Q: What does r²SCAN+D4 give for AlSbI5 [C2/m]?
A: The highest ¹²¹Sb NQR frequency is 149.0 MHz.